Calculations on Sr2YbPaO6 (space group R-3m, No. 166) with HSE06 yield a theoretical energy band gap of 4.7 eV.